Calculated properties

Al<sub>2</sub>O<sub>3</sub>(1-102) (α phase, hydroxylated, terminal OH: 4.1 nm⁻², bridging OH: 4.1 nm⁻²), surface Al atom (bonded to 5 O, and to S of the adsorbate; 1.6 Å below the adsorbate-free surface's top heavy atom) beside intact adsorbed EtSH, θ = 0.82 nm⁻² by PBEsol ΔSCF on r2SCAN+rVV10 geometries (remark: its lab check passed, but had no case like this; at best metastable, as a reacted form is lower) -> Al 2p3/2 core-level shift with respect to the substrate line 0.09 eV